Calculated properties

Within rev-vdW-DF2, nitratine (sodium nitrate) (space group R3̄c) is found to have a ρ of 2.27 g/cc and a decomposition energy ΔE_d (compound minus competing phases) of -245 meV per atom. In the lab, it shows a density of 2.26 g/cm³ (293 to 298 K). Fe5Co6Ga (space group Immm) was studied in r2SCAN, where its ρ equals 8.47 g/cc, its decomposition energy ΔE_d (compound minus competing phases) equals 0 meV per atom, its crystal binding energy relative to isolated atoms equals 4.78 eV/atom and its total DOS at the Fermi energy equals 0.18 per eV per atom. cubic Ni₃Sn₇ (space group Im3̄m) was studied in r2SCAN, where its ρ equals 8.20 g/cc, its decomposition energy ΔE_d (compound minus competing phases) equals 166 meV per atom, its crystal binding energy relative to isolated atoms equals 3.64 eV/atom and its total DOS at the Fermi energy equals 0.56 per eV per atom. Within r2SCAN, Rh5Ge3 (space group Pbam) is found to have a ρ of 10.72 g/cc, a decomposition energy ΔE_d (compound minus competing phases) of 25 meV per atom, a crystal binding energy relative to isolated atoms of 5.33 eV/atom and a total DOS at the Fermi energy of 0.61 per eV per atom. In experiments on it, the density is 11.6 g/cm³ (orthorhombic, pycnometric). Cu2CdO4 (space group I41/a) was studied in r2SCAN, where its ρ equals 6.76 g/cc, its decomposition energy ΔE_d (compound minus competing phases) equals -65 meV per atom and its crystal binding energy relative to isolated atoms equals 3.76 eV/atom. orthorhombic MgIr₆Al₅ (space group Immm) was studied in r2SCAN, where its ρ equals 13.43 g/cc, its decomposition energy ΔE_d (compound minus competing phases) equals -16 meV per atom, its crystal binding energy relative to isolated atoms equals 6.19 eV/atom and its total DOS at the Fermi energy equals 0.10 per eV per atom. CaIr2Si2 (space group I4/mmm) was studied in r2SCAN, where its ρ equals 9.58 g/cc, its decomposition energy ΔE_d (compound minus competing phases) equals -115 meV per atom, its crystal binding energy relative to isolated atoms equals 6.16 eV/atom and its total DOS at the Fermi energy equals 0.25 per eV per atom. Within r2SCAN+rVV10, tetragonal ordered AlSb₀.₅P₀.₅ (space group I4̄2d) is found to have a ρ of 3.52 g/cc, a decomposition energy ΔE_d (compound minus competing phases) of 36 meV per atom and a crystal binding energy relative to isolated atoms of 3.90 eV/atom. orthorhombic hafnium monoboride (space group Cmcm) was studied in r2SCAN, where its ρ equals 12.18 g/cc, its decomposition energy ΔE_d (compound minus competing phases) equals 25 meV per atom, its crystal binding energy relative to isolated atoms equals 7.05 eV/atom and its total DOS at the Fermi energy equals 0.39 per eV per atom. Experimentally, HfB (phase not stated) has a density of 12.8 g/cm³ (specific gravity). Within r2SCAN, K2Dy(CO3)(PO4) (space group P21/m) is found to have a ρ of 3.30 g/cc and a decomposition energy ΔE_d (compound minus competing phases) of 56 meV per atom. monoclinic Sr₂Co(BO₃)₂ (space group C2/m) was studied in r2SCAN, where its ρ equals 4.66 g/cc, its decomposition energy ΔE_d (compound minus competing phases) equals 20 meV per atom and its crystal binding energy relative to isolated atoms equals 6.11 eV/atom. Within r2SCAN, orthorhombic LaScSi₃ (space group Cmcm) is found to have a ρ of 4.40 g/cc, a decomposition energy ΔE_d (compound minus competing phases) of 53 meV per atom, a crystal binding energy relative to isolated atoms of 5.11 eV/atom and a total DOS at the Fermi energy of 0.40 per eV per atom.